{"compound": "tetragonal HfBa2O4", "space_group": "I4/mmm, tetragonal", "method": "DFT (r2SCAN)", "energy of a vacancy of O in a face [eV]": 5.99}
{"compound": "cubic SnSr6O8", "space_group": "Fm-3m, cubic", "method": "DFT (r2SCAN)", "energy of a vacancy of O in a face [eV]": 3.94}
{"compound": "tetragonal FeBa3SbO7", "space_group": "I4mm, tetragonal", "method": "r2SCAN+U", "energy of a vacancy of O in a face [eV]": 1.42}
{"compound": "monoclinic V2Ca2O7", "space_group": "C2/m, monoclinic", "method": "r2SCAN+U", "energy of a vacancy of O in a face [eV]": 4.66}